Simulation summary

Task: estimate the PBEsol result for neutral antisite Hf on the Zr sublattice in HfN₄Y₂Zr (#10) (64-atom supercell) (remark: doubtful).
Answer: density of states within about 0.4 eV of the Fermi level 0.262 states/eV per atom

Q: What does N12 give for Al₄W (#8)?
A: The density of states within about 0.4 eV of the Fermi level is 0.328 states/eV per atom.

Task: estimate the HISS result for Ba substituting for Ca in Al₂CaNi₃ (#191) (on 1 of 6 sublattice sites).
Answer: density of states within about 0.4 eV of the Fermi level 0.272 states/eV per atom

Q: What does LDA give for a neutral N vacancy (next to 3 Y and 3 Zr) in Y2Zr2N3 (P-1) (35-atom cell)?
A: The density of states within about 0.4 eV of the Fermi level is 0.469 states/eV per atom.

Q: What does LDA give for HfCo4Zn8 (C2/m)?
A: The density of states within about 0.4 eV of the Fermi level is 0.775 states/eV per atom, the spin polarisation near the Fermi level is -29.15 % and the largest spin moment on one atom is 0.909 μB.

Q: What does PBEsol give for TaFeAs (P-62m)?
A: The density of states within about 0.4 eV of the Fermi level is 0.827 states/eV per atom, the spin polarisation near the Fermi level is 2.51 % and the largest spin moment on one atom is 0.467 μB.

Q: What does HLE17 give for Li substituting for Si in AlB2-type yttrium disilicide (2.78% Li doping)?
A: The density of states within about 0.4 eV of the Fermi level is 0.538 states/eV per atom.

Task: estimate the PBEsol result for Co substituting for Cu (site 2 of 2) in Cu₂In₂NiPdZr₂ (#115) (on 1 of 8 sublattice sites).
Answer: density of states within about 0.4 eV of the Fermi level 0.466 states/eV per atom, spin polarisation near the Fermi level -1.86 %, net spin moment of the cell 1.484 μB and largest spin moment on one atom 1.216 μB

Q: What does PBEsol give for Cd substituting for Al in AlC₄Zr₆ (#11) (on 1 of 4 sublattice sites)?
A: The density of states within about 0.4 eV of the Fermi level is 0.376 states/eV per atom.

Task: estimate the PBEsol result for a neutral missing Mo atom in Al₄Mo₂Sc (#139) (28-atom supercell).
Answer: density of states within about 0.4 eV of the Fermi level 0.491 states/eV per atom

Task: estimate the PBEsol result for Mg substituting for In in C₂InSnTi₄ (#187) (on 1 of 4 sublattice sites).
Answer: density of states within about 0.4 eV of the Fermi level 0.437 states/eV per atom

Q: What does r2SCAN+SOC give for CuAu-type IrNb?
A: The density of states within about 0.4 eV of the Fermi level is 0.820 states/eV per atom.

Q: What does WC give for AlAs₃Ga₅N₃ (#157)?
A: The density of states within about 0.4 eV of the Fermi level is 0.136 states/eV per atom.

Q: What does r2SCAN+rVV10 give for Co substituting for Pd (next to 2 Au and 10 Pd) in AuPd₇ (#225) (on 1 of 28 sublattice sites)?
A: The density of states within about 0.4 eV of the Fermi level is 1.191 states/eV per atom, the spin polarisation near the Fermi level is -31.14 %, the net spin moment of the cell is 11.91 μB and the largest spin moment on one atom is 2.389 μB.

Task: estimate the mBEEF result for a neutral missing Al atom (11-fold site) in Al₄CoIr₂ (#166) (28-atom supercell).
Answer: density of states within about 0.4 eV of the Fermi level 0.527 states/eV per atom

Task: estimate the PBEsol result for Y3Au2Al3 (P-62m).
Answer: density of states within about 0.4 eV of the Fermi level 0.617 states/eV per atom

Task: estimate the HSE06 result for a neutral missing N atom in Cr₂NRh (#187) (36-atom supercell).
Answer: density of states within about 0.4 eV of the Fermi level 0.662 states/eV per atom

Q: What does AM05 give for a neutral In self-interstitial in Au₂InTi₃ (#123) (24-atom supercell)?
A: The density of states within about 0.4 eV of the Fermi level is 1.125 states/eV per atom, the spin polarisation near the Fermi level is 0.70 % and the largest spin moment on one atom is 0.650 μB.

Task: estimate the PBEsol result for Ge₂MoRu (#4).
Answer: density of states within about 0.4 eV of the Fermi level 0.666 states/eV per atom and energy of mixing from RuGe and MoGe in the P213 structure 16.72 meV/atom

Task: estimate the rVV10 result for HfPd₃SeTe₇ (#156).
Answer: density of states within about 0.4 eV of the Fermi level 0.481 states/eV per atom

Task: estimate the PBEsol result for a neutral missing Sn atom in Cu₂SeSnTe₃Zn (#8) (32-atom supercell).
Answer: density of states within about 0.4 eV of the Fermi level 0.444 states/eV per atom

Task: estimate the HSE06 result for HfN₆Nb₂V₃ (#156).
Answer: density of states within about 0.4 eV of the Fermi level 0.216 states/eV per atom

Q: What does GAM give for a neutral N interstitial in TaNb2Ir (P42/mmc) (32-atom cell)?
A: The density of states within about 0.4 eV of the Fermi level is 0.687 states/eV per atom.

Q: What does PBEsol give for Mg substituting for As in AsCu₃S₄ (#215) (on 1 of 4 sublattice sites)?
A: The density of states within about 0.4 eV of the Fermi level is 0.465 states/eV per atom.